At the optB88-vdW level, cotunnite HfO$_{2}$ shows a calculated band gap of 3.51 eV. Experimentally, HfO2 (phase not stated) has a band gap of 6.0 eV.
According to HSE06, IrB4 (R-3m) has a calculated band gap of 0.00 eV.